## LaInOSe<sub>2</sub> (#39), (110) surface plane, slab thickness = 5.3 Å
DFT-HSE06 results
electron affinity χ: 3.07 eV

## Ge<sub>4</sub>Si (#8), neutral missing Ge atom (VGe) (site 5 of 8), 50-atom host supercell
DFT-HSE06 results
calculated ε(lowest unoccupied) − ε(highest occupied): 0.000 eV

## CaIn<sub>3</sub>Bi<sub>2</sub> (#15), (001) surface plane, slab thickness = 4.5 Å
DFT-PBEsol results
density of states within about 0.2 eV of the Fermi energy: 0.553 states/eV per atom

## Cd<sub>3</sub>Zn<sub>2</sub>S<sub>2</sub>Te<sub>3</sub> (#44)
PET-OMAD-S (machine-learned potential) results
remark: without LO-TO splitting
highest Γ-point phonon frequency: 267 1/cm

## Ir<sub>3</sub>Zn<sub>7</sub> (#12), (100) surface plane, slab thickness = 13.3 Å
DFT-HSE06 results
density of states within about 0.2 eV of the Fermi energy: 0.235 states/eV per atom

## Mo<sub>2</sub>SSe<sub>2</sub>Te (#12), two-dimensional structure, number of layers: 2
DFT-r2SCAN results
calculated E<sub>g</sub>^dir: 1.452 eV

## InSnBr<sub>3</sub> (#161)
DFT-PBEsol results
calculated largest energy gap near the Fermi level: 1.485 eV
calculated ε(lowest unoccupied) − ε(highest occupied): 1.485 eV

## Ti4CN3 (Cmmm), F substituting for N (site 1 of 2), 8.33% F
DFT-HSE06 results
density of states within about 0.4 eV of the Fermi energy: 0.286 states/eV per atom

## TiPd (#123)
DFT-HSE06 results
calculated E<sub>gap</sub>: 0.00 eV

## ZrSnSe4, Ga substituting for Sn in a sheet, 25% Ga
MVS results
density of states within about 0.4 eV of the Fermi energy: 0.370 states/eV per atom

## SrY<sub>2</sub>Ni<sub>4</sub>Ga<sub>2</sub> (#12), (010) surface plane, slab thickness = 4.1 Å
DFT-PBEsol results
surface energy σ: 1.36 J/m2

## galena (lead sulfide), substitutional Mg impurity at the Pb site (MgPb), 12.5% Mg-doped
DFT-HSE06 results
calculated largest energy gap near the Fermi level: 0.776 eV
calculated ε(lowest unoccupied) − ε(highest occupied): 0.776 eV
observed: undoped PbS (cubic, Fm-3m): band gap 0.41 eV (298 K)

## Ca4MgAg3 (P4/mmm), neutral O interstitial, 32-atom cell, from the pure elements
MACE-MPA-0 (machine-learned potential) results
energy of formation: -4.71 eV

## Al<sub>5</sub>InGa<sub>2</sub>P<sub>2</sub>As<sub>6</sub> (#8)
DFT-PBEsol results
electron effective mass m*: 0.10 m_e

## SrLa<sub>3</sub>Zn<sub>2</sub> (#123)
DFT-r2SCAN results
V/N: 33.1 Å³ per atom

## Ti<sub>3</sub>Ir<sub>2</sub>CuGaAl<sub>2</sub> (#38), (010) surface plane, slab thickness = 6.2 Å
HSE12s results
calculated E<sub>gap</sub>: 0.00 eV